Computed values

r²SCAN+rVV10 gives the (101) surface of C3H6KO7P in P212121 (top layer H (out of KH), then H (out of HC), HO2 (out of KHO3), KO (out of KHO3), O, C (out of HC), P, C, H, K (out of KH) and H) a surface formation energy of 0.35 J/m².

r2SCAN meta-GGA gives the (001) surface of monoclinic Y4Al2O9 (top layer half a plane of O, then O, Y, Y, O, O, Al, AlO3, Y, Y, O, O, O, O, Y, Y, AlO3, Al, O, O, Y, Y, O and 2 O) a surface formation energy of 1.61 J/m².

r2SCAN meta-GGA gives the (103) surface of Ge2 Rh2 U1 in I4/mmm (top layer Rh, then Ge) a surface formation energy of 1.13 J/m².

r2SCAN meta-GGA gives the (100) surface of Ge1 O4 Ti1 in I-4m2 (top layer Ge1 O4 Ti1, then Ge1 O4 Ti1) a surface formation energy of 0.96 J/m².

r2SCAN meta-GGA gives the (010) surface of Al1 Fe1 Ga1 in Pmmm (top layer half a plane of Ga, then FeAl) a surface formation energy of 1.54 J/m².

r2SCAN meta-GGA gives the (100) surface of C1 Ca2 Fe2 Si2 in C2/m (top layer half a plane of C, then Ca) a surface formation energy of 1.55 J/m².

r2SCAN meta-GGA gives the (010) surface of F5 K1 Li1 Y1 in P21/c (top layer Li, then F, F, K, F, F and F) a surface formation energy of 0.57 J/m².

r2SCAN meta-GGA gives the (114) surface of Co1 Mn3 in I4/mmm (top layer Co1 Mn3, then Co1 Mn3) a surface formation energy of 1.97 J/m².